First-principles data

At the r2SCAN+rVV10 level, Rb2Na3InBr6 [C2/m] shows an absolute value of the nuclear quadrupole coupling constant of indium of 33.1 MHz and a highest In NQR frequency of 5.51 MHz. At the r2SCAN meta-GGA level, AcBiOS2 [P4/nmm] shows a principal component of the electric field gradient at the oxygen site of 1.12 ×10²¹ V/m², an EFG asymmetry parameter η at the O site of 0.00, an absolute value of the nuclear quadrupole coupling constant of oxygen of 0.692 MHz and a highest O NQR frequency of 0.208 MHz. According to r2SCAN meta-GGA, Co1 Sc1 Sn1 [No. 63] has a closest Co–Sn contact distance of 2.60 Å and a closest Sc–Co contact distance of 2.69 Å. At the r2SCAN meta-GGA level, SrTiPt [P4/nmm] shows an average QTAIM atomic volume of Sr of 22.3 Å^3, an average QTAIM atomic volume of Ti of 11.9 Å^3 and an average QTAIM atomic volume of Pt of 40.5 Å^3.